First-principles data

[DFT (r2SCAN)] Cu2AlSe2S (Cc) (remark: metallic, and in good metals electrons carry most of the heat): Pugh's ratio B/G = 3.13, vl = 4.82 km/s, transverse elastic wave velocity vt = 2.28 km/s, mean sound velocity vm = 2.57 km/s, characteristic Debye temperature Θ = 281 K, minimum lattice thermal conductivity = 0.71 W/m·K
[r2SCAN+U] Rb2VW3O12 (C2/m): distance between the nearest tungsten and oxygen atoms = 1.86 Å, distance between the nearest vanadium and oxygen atoms = 1.90 Å, distance between the nearest rubidium and oxygen atoms = 3.10 Å
[DFT (r2SCAN)] Fe9Co7 (Pm-3m): interband contribution to ε2 at 0.5 eV = 11, interband contribution to ε2 at 0.75 eV = 14, interband contribution to ε2 at 1 eV = 37, interband contribution to ε2 at 1.25 eV = 18, interband contribution to ε2 at 1.5 eV = 19, interband contribution to ε2 at 2 eV = 19
[DFT (r2SCAN)] CaCr4S8 (R-3m): saturation magnetisation μ_0M_s = 0.43 T, spin polarization P at the Fermi energy = 93 %
[r2SCAN+rVV10] GdTeCl (P4/nmm): ab-plane effective electron mass = 0.37 m_0, electron m* (∥ c) = 0.93 m_0
[DFT (r2SCAN)] VZn2In (P4/mmm): real relative permittivity (n² − k²) at 633 nm = 9.8, ε2 at 633 nm = 22
[DFT (r2SCAN)] In3MnY3Ge2 (P-62m): K0 = 76 GPa
[r2SCAN shifted to the HSE06 gap] kappa-disodium disilicate: long-wavelength refractive index = 1.51, ε_inf = 2.28, RI at 589 nm = 1.52, Δn (long-wavelength limit) = 0.018, double refraction for 589 nm light = 0.019, Abbe coefficient = 73 [measured: Na2Si2O5 (orthorhombic, Pbcn): refractive index 1.5 (at 589 nm, lower of two listed indices)]
[DFT (r2SCAN)] Sr2GaTaO6 (I4/m): basal-plane hole effective mass = 2.7 m_0, effective mass of holes in the c direction = 1.1 m_0
[r2SCAN+rVV10] C18H12Br5Fe2N6S6 (R3): formation energy per atom = -0.07 eV atom⁻¹
[DFT (r2SCAN)] LaAu2Zn (Cmcm): average Bader volume of La = 22.4 Å^3, average Bader volume of Au = 25.7 Å^3, average Bader volume of Zn = 14.8 Å^3
[DFT (r2SCAN)] LiSm2MnS5 (Cmc21): electron effective mass m* = 0.70 m_0
[DFT (r2SCAN)] Fe2NiSe4 (Cm): formation energy per atom = -0.32 eV atom⁻¹
[r2SCAN+U] NiCu2TeO6 (I2_12_12_1): energy above the convex hull = 21 meV atom⁻¹, ρ = 6.24 g/cm³, formation energy per atom including spin-orbit coupling = -1.041 eV atom⁻¹
[r2SCAN+rVV10] SnPbAt4 (P2/m): distance between the nearest tin and astatine atoms = 3.27 Å, distance between the nearest lead and astatine atoms = 3.31 Å
[r2SCAN+rVV10] TaZrTe4 (C2/m): 450 nm reflectance = 29 %, 550 nm reflectance = 29 %, 633 nm reflectance = 37 %, 650 nm reflectance = 39 %
[DFT (r2SCAN)] YRhPdZn (F-43m): mean atomic volume = 17.0 Å^3/atom
[DFT (r2SCAN)] Al (P4132): shortest Al–Al distance = 2.63 Å
[DFT (r2SCAN)] CuNa3F7 (Cm): electric field gradient (EFG) Vzz at copper nuclei = -1.04 ×10²¹ V/m², Cu quadrupolar asymmetry parameter ηQ = 0.36, magnitude of e²qQ/h at the Cu site = 5.53 MHz, position of the highest-frequency peak in the copper NQR spectrum = 2.83 MHz
[DFT (r2SCAN)] Ba2NF (P-3m1): magnitude of e²qQ/h at the N site = 0.229 MHz, position of the highest-frequency peak in the nitrogen NQR spectrum = 0.172 MHz, electric field gradient (EFG) Vzz at fluorine nuclei = -0.54 ×10²¹ V/m², F quadrupolar asymmetry parameter ηQ = 0.00
[DFT (r2SCAN)] In2Au5Mg (I4/mmm): interband contribution to ε2 at 0.5 eV = 102, interband contribution to ε2 at 0.75 eV = 56, interband contribution to ε2 at 1 eV = 39, interband contribution to ε2 at 1.25 eV = 28, interband contribution to ε2 at 1.5 eV = 25, interband contribution to ε2 at 2 eV = 17
[DFT (r2SCAN)] Nb2TiSi2 (P4/mbm): ρλ figure of merit along the worst transport axis = 40.3 ×10⁻¹⁶ Ω m²
[DFT (r2SCAN)] CuMgP (Pnma): electron effective mass m* = 0.35 m_0
[DFT (r2SCAN)] Ru4LaB4 (P4_2/n): interband contribution to ε2 at 3 eV = 22, interband contribution to ε2 at 5 eV = 9.5